DFT results

cubic double perovskite Ba2MgWO6, (110) facet, top layer 2 O, then Ba2MgWO2, from the bulk band edges by DFT-HSE06 → ionization potential 6.94 eV
AgCd2InS4 (I-42m), Sr on Ag's site, in the growth that favours it most by r²SCAN+rVV10 with HSE06 band edges → formation energy with Fermi level in mid gap 1.05 eV
vacancy-ordered double perovskite Rb2PdI6, (100) facet, top layer a half layer of Rb, then I by r²SCAN+rVV10 → tensile surface stress averaged over directions 0.1 N/m
Y4Mg2C (Cmmm), (010) surface, ending in Mg over Y by DFT-r2SCAN → outer atoms move out from slab middle (Mg) -0.28 Å
InTe5 (Cm), (001) surface, ending in half a plane of Te over Te, Te and Te by r²SCAN+rVV10 → work function 4.80 eV
GeSiTe3 (P-31m) by r²SCAN+rVV10 → layer thickness between outermost nuclei 3.75 Å, layer strain when freed -0.2 %, layer spacing in the crystal 7.08 Å, shortest contact between layers 3.91 Å
orthorhombic Sb2O3 (Pccn), point defect V_Sb, in the growth that favours it most by r²SCAN with HSE06 band edges → formation energy with Fermi level at valence band top (charge +2) 3.32 eV, formation energy with Fermi level at valence band top (charge -2) 5.62 eV, formation energy with Fermi level at valence band top (charge -3) 6.21 eV
alpha-Al2O3 (R-3c), Y_Al–O_i complex by PBE0 → binding energy (positive if they attract) (Y_Al(+1) + O_i(+1) → Y_Al–O_i(+2)) 0.43 eV, binding energy (positive if they attract) (Y_Al(0) + O_i(+1) → Y_Al–O_i(+1)) 0.60 eV, binding energy (positive if they attract) (Y_Al(0) + O_i(0) → Y_Al–O_i(0)) 0.64 eV